First-principles data

DFT (PBE) run on Sr2HfNbO6 in P4/mmm finished: volume = 14 Å³/atom
DFT (PBEsol) run on GaB3SbP3 in R3m finished: volume = 15 Å³/atom